Computed values

We ran LAK on Bi substituting for Mg (11-fold site) in Mg9Si5 (P63/m) (1 in 18) (remark: doubtful: it includes the strain energy of another functional's geometry) and found that its substitution energy E_sub is 1.99 eV. We ran r2SCAN+SOC on F on the B site in TiB (Pnma) (1-in-16 replacement) (remark: doubtful: it includes the strain energy of another functional's geometry) and found that its substitution energy E_sub is -0.47 eV. When Ru on the Rh site in Nb2Mn3Rh (P6_3/mmc) (1-in-6 replacement) is calculated with hybrid DFT (HSE06), the substitution energy E_sub is 0.58 eV. We ran SevenNet-0 (machine-learned potential) on W substituting for Nb (site 1 of 2) in Nb4ZnAlC2 (P-6m2) (1 in 16) and found that its substitution energy E_sub is 0.71 eV.